DFT results

Crystal  Symmetry  Theory  Remark  Excess enthalpy over a mechanical mixture of I4/mmm LiCuO and I4/mmm NaCuO [meV per atom]
ordered Na0.25Li0.75CuO  Imm2  HSE06+D4  doubtful: it includes the strain energy of another functional's geometry  54.19